Simulation summary

hexagonal MoZnN2 in P63mc, #186 (biaxially strained by +3% in the (10-10) plane) was studied in optB86b-vdW, where its density of states within about 0.2 eV of the Fermi level equals 0.050 states/eV per atom.